formula; space group; system; functional; remark; result; measured
C2O2Rb; C2/m; on the lattice of CsC2O2; HLE16; -; "mean electronic dielectric constant ε_∞ 2.119; directionally averaged long-wavelength refractive index 1.456"; -
C2GaHf4In; P-6m2; -; HSE06 hybrid DFT; -; volume per atom 17.0 Å³/atom; -
NaSbTe2; R3m; -; r2SCAN meta-GGA; -; CBM effective mass 0.16 m0; -
H4TeY2; R-3m; -; DFT (PBEsol); -; "c13 31.19 GPa; c33 172.4 GPa; c44 47.23 GPa; Poisson's ratio (Voigt–Reuss–Hill average) 0.209; polycrystalline longitudinal sound velocity 5.363 km s⁻¹; speed of sound (shear waves, polycrystal) 3.253 km s⁻¹"; -
BaGeAs2O8; C2/m; -3% biaxial strain in the (001) plane; evGW@r2SCAN; -; calculated minimum direct energy gap 6.932 eV; -
rhombohedral lanthanum iron oxide; -; -1.2% biaxial strain in the (0001) plane; r2SCAN meta-GGA; -; net magnetic moment μ 0.97 μB per atom; unstrained LaFeO3 (orthorhombic perovskite, Pnma): saturation moment per atom 0.0088 μB (single crystal, in a saturating field, weak ferromagnetic moment of canted antiferromagnet)
AlCaN3Sr2; P4/mmm; -; r2SCAN meta-GGA; -; density of states within about 0.2 eV of the Fermi energy 0.142 states/eV per atom; -
CaPbSe2; Cmmm; -; rev-vdW-DF2; -; volume per atom 28.5 Å³/atom; -
TiSi2-type Al2Ru; -; +0.75% uniaxial strain along [010]; r2SCAN meta-GGA; without LO-TO splitting; maximum zone-center phonon frequency (no LO-TO splitting) 477 cm⁻¹; -
HfO3Zn; R3c; on the lattice of ZnGeO3; r2SCAN+D3(BJ)-ATM; -; "min. optical phonon freq. at Γ (imag. as negative) 135.5 cm⁻¹; mean electronic dielectric constant ε_∞ 4.431; directionally averaged long-wavelength refractive index 2.105; birefringence (n_e − n_o) -0.085"; -
MoNbP3Ta; R3; -; TM; -; calculated band gap E_g 0.00 eV; -
Al3Co2Ti; P4/mmm; -; DFT (PBEsol); without LO-TO splitting; maximum zone-center phonon frequency (no LO-TO splitting) 399 cm⁻¹; -